Task: estimate the DFT (r2SCAN) result for the 24 Ga atoms in amorphous mixed oxide of indium, gallium and zinc in the atomic proportions 3:2:1 (defect-free, quenched sample 8) (remark: not checked against measurements; a learned potential made the glass).
Answer: initial-state Ga 1s core-level shift (CLS) from the mean binding energy of all Ga sites, averaged over the 15 with 4 O nearest neighbours -0.04 eV and initial-state Ga 1s core-level shift (CLS) from the mean binding energy of all Ga sites, averaged over the 9 with 5 O nearest neighbours 0.06 eV

Task: estimate the DFT (r2SCAN) result for the 60 Ga atoms in amorphous In-Ga oxide (In:Ga = 1:5) (defect-free, quenched sample 6) (remark: not checked against measurements; a learned potential made the glass).
Answer: initial-state Ga 1s core-level shift (CLS) from the mean binding energy of all Ga sites, averaged over the 41 with 4 O nearest neighbours -0.02 eV and initial-state Ga 1s core-level shift (CLS) from the mean binding energy of all Ga sites, averaged over the 19 with 5 O nearest neighbours 0.05 eV

Q: What does DFT (r2SCAN) give for the 60 Ga atoms in amorphous Ga-Zn oxide (Ga:Zn = 5:1) (defect-free, quenched sample 5) (remark: not checked against measurements; a learned potential made the glass)?
A: The initial-state Ga 1s core-level shift (CLS) from the mean binding energy of all Ga sites, averaged over the 37 with 4 O nearest neighbours is 0.00 eV and the initial-state Ga 1s core-level shift (CLS) from the mean binding energy of all Ga sites, averaged over the 22 with 5 O nearest neighbours is 0.01 eV.